First-principles data

| formula | case | functional | remark | result |
|---|---|---|---|---|
| elementary step AlF3* + * → AlF2* + F* on Al3Ta(110) with Al termination | - | r2SCAN+rVV10//rev-vdW-DF2 | this method puts whole depositions too far uphill | reaction energy with each species adsorbed separately 0.92 eV |
| H scission step AlH2(N(CH3)3)* → AlH(N(CH3)3)* + H* on the (111) facet of Ni | - | rev-vdW-DF2 | this method puts whole depositions too far uphill | reaction energy with each species adsorbed separately -0.21 eV |
| clean, fully strained Si0.5Ge0.5(001)-2×1, lattice-matched in plane to Si (strain −2.0%) | reaction Al (adatom) + Si (top layer) → Al (top layer) + Si (adatom) (an adatom's exchange into the top layer), 2.36 nm² cell | HSE06-D3(BJ)//r2SCAN+rVV10 | not checked against measurements; one random arrangement of the alloy | reaction energy ΔE 0.66 eV; best-site reaction energy to the product, among the sites sampled 0.27 eV |
| the reaction SiCl2CH3* → SiClCH3* + Cl* on Ni-terminated δ-Ni2Si(100) (axes b < a < c) | - | r2SCAN+rVV10//rev-vdW-DF2 | not checked against measurements | reaction energy with each species adsorbed separately -0.08 eV |
| dissociation of adsorbed CHC into adsorbed C2 and H on Ru(0001) | - | optB88-vdW//rev-vdW-DF2 | not checked against measurements | reaction energy with each species adsorbed separately 0.52 eV |
| decomposition of adsorbed Al(N(CH3)2)Br to surface-bound Al(N(CH3)2) and an adsorbed bromine atom on the Al/Sc-terminated (111) surface of Al3Sc | - | RPBE//rev-vdW-DF2 | this method puts whole depositions too far uphill | reaction energy with each species adsorbed separately -0.03 eV |
| reaction Al(Me-amd)* → Al* + Me-amd* on Al/Ir-terminated IrAl(110) | Me-amd: N,N'-dimethylacetamidinate | optB88-vdW//rev-vdW-DF2 | this method puts whole depositions too far uphill | reaction energy with each species adsorbed separately 1.04 eV |
| HCOOH* dissociation into HCO* and OH* on Rh(111) with 9.9 preadsorbed CO per nm² | 1.01 nm² cell | r2SCAN+rVV10//rev-vdW-DF2 | not checked against measurements; the slab's lower magnetic state isn't used | reaction energy with each species adsorbed separately 0.59 eV |
| amorphous HfO2 with 6.7×10¹⁴ OH/cm² | reaction O-H* + HfCpCl3 → O-Hf(C5H5)Cl2* + HCl (HfCpCl3 = trichloro(cyclopentadienyl)hafnium) at a full inhibitor layer of bis(dimethylamino)dimethylsilane (bound by SiMe2(NMe2)2 + H* → SiC4H12N* + C2H7N; 1.7 per nm²), less one molecule per cell,, 1.19 nm² cell | HSE06-D3(BJ)//r2SCAN+rVV10 | not checked against measurements; one patch of a glass that a learned potential made; the separated products may be too high | ΔE, separated reactants → separated products -0.93 eV |
| Al(C2H5)I* → AlI* + C2H5* on Al-terminated θ-CuAl2(001) | - | r2SCAN+rVV10//rev-vdW-DF2 | this method puts whole depositions too far uphill | reaction energy with each species adsorbed separately 0.27 eV |
| dissociation step *CH3C(CH2)N → *CH3CN + *CH2 on the (111) facet of Cu | - | optB88-vdW//rev-vdW-DF2 | not checked against measurements | reaction energy with each species adsorbed separately 1.06 eV |
| cleavage of hydrogen from surface-bound SiH2, with SiH and H both staying adsorbed, on tetragonal WSi2(112) terminated by silicon | - | optB88-vdW//rev-vdW-DF2 | not checked against measurements | reaction energy with each species adsorbed separately -0.20 eV |
| dried amorphous SiO2 with 1.4 × 10¹⁴ free OH/cm² and strained, exposed surface Si | reaction SiCl4 → SiCl3* + Cl* (opening one of the surface's Si-O bonds), 1.45 nm² cell | ωB97M-V//r2SCAN+rVV10 with a CCSD(T) cluster correction | not checked against measurements; one patch of a glass that a learned potential made; the slab has a lower form | energy of the adsorbed products relative to the separated reactants -1.41 eV |
| RuH(PF3)4(a) → RuH(PF3)3(a) + PF3(a) at the Al-terminated RuAl(100) surface | - | optB88-vdW//rev-vdW-DF2 | this method puts whole depositions too far uphill; an adsorbate has partly split | reaction energy with each species adsorbed separately -2.14 eV |
| amorphous Si3N4 with 4.3×10¹⁴ cm⁻² NH2 and 4.3×10¹⁴ cm⁻² NH | reaction N-H* + Si2H6 → N-SiH3* + SiH4, 1.16 nm² cell | HSE06-D3(BJ)//r2SCAN+rVV10 | not checked against measurements; its edge-sharing tetrahedra may be unusually reactive; one patch of a glass that a learned potential made; the slab has a lower form | energy of the adsorbed products relative to the separated reactants -1.04 eV; ΔE, separated reactants → separated products -0.74 eV; desorption energy E_des of the gas-phase product 0.30 eV |
| reaction NH3* + O* → NH2* + OH* on the Al/Co-terminated CoAl(110) surface | - | rev-vdW-DF2 | not checked against measurements | reaction energy with each species adsorbed separately 0.23 eV |
| the reaction cyclo[CH(SiH2)CHCHCHCH]* → (Cp)* + SiH2* on Si-terminated IrSi(011) (axes b < a < c) | - | RPBE//rev-vdW-DF2 | not checked against measurements | reaction energy with each species adsorbed separately 0.06 eV |
| Si(110) covered by a monolayer of hydrogen (one atom bound to each uppermost Si) | reaction Si-H* + Si2H6 → Si-SiH2(SiH3)* + H2, 1.25 nm² cell | HSE06-D3(BJ)//r2SCAN+rVV10 | not checked against measurements | energy of the adsorbed products relative to the separated reactants -0.42 eV; ΔE, separated reactants → separated products -0.36 eV; desorption energy E_des of the gas-phase product 0.06 eV |
| amorphous TiO2 with 4.1×10¹⁴ OH/cm² | reaction [C2H5O]* + MoO2Cl2 → Cl* + [C2H5O]MoO2Cl at a full inhibitor layer of ethanol (bound by EtOH + OH* → C2H5O* + H2O; 4.1 per nm²), 1.46 nm² cell | ωB97M-V//r2SCAN+rVV10 | not checked against measurements; in the adsorbed product the ligand only bridges to the surface; one patch of a glass that a learned potential made | energy of the adsorbed products relative to the separated reactants -0.94 eV |
| the reaction SiClF3* → SiClF2* + F* on Si-terminated CoSi2(111) | - | RPBE//rev-vdW-DF2 | not checked against measurements | reaction energy with each species adsorbed separately -0.14 eV |
| amorphous Al2O3 with 7.2 OH per nm² | reaction O-H* + Mo(NMe2)4 → O-Mo(NMe2)3* + HNMe2 (Mo(NMe2)4 = tetrakis(dimethylamido)molybdenum) at a full inhibitor layer of acetylacetone (enol) (bound by Hacac + OH* → C5H7O2* + H2O; 3.6 per nm²), 1.11 nm² cell | HSE06-D3(BJ)//r2SCAN+rVV10 | not checked against measurements; a surface atom is drawn up, over an unknown barrier; one patch of a glass that a learned potential made; the slab has a lower form | energy of the adsorbed products relative to the separated reactants 1.56 eV; ΔE, separated reactants → separated products 0.39 eV |
| MoOF4* + Zn* → MoOF3* + ZnF* on Mo(110) | - | rev-vdW-DF2 | this method puts whole depositions too far uphill | reaction energy with each species adsorbed separately -0.27 eV |
| WOF4* + Al* → WOF3* + AlF* on W(110) | - | optB88-vdW//rev-vdW-DF2 | this method puts whole depositions too far uphill | reaction energy with each species adsorbed separately -1.57 eV |
| reaction of adsorbed cyclo[CCCH2CH2CCH(O)CH2CH2] with adsorbed O to adsorbed cyclo[CCCH2CH2CH(O)CCHCH2] and OH on Ir(211) | - | optB88-vdW//rev-vdW-DF2 | not checked against measurements | reaction energy with each species adsorbed separately -0.27 eV |